Compound & Symmetry & System & Functional & Defect formation energy [eV] \\
\hline
rhombohedral NbZr$_{3}$Hf$_{3}$N$_{8}$ & R$\bar{3}$m, no. 166 & neutral zirconium monovacancy, 30-atom cell, chemical potentials of the pure elements & DFT (PBEsol) & 4.0 \\